[r²SCAN] Sn₄Se₃S₅ [R3m, No. 160]: ΔH_f = -0.46 eV per atom
[r²SCAN] Zr₄SiN₃ [P6₃/mmc, No. 194]: crystal density = 6.56 g/cm³, cohesive energy (E_coh) = 6.81 eV per atom, D(E_F) = 0.364 per eV per atom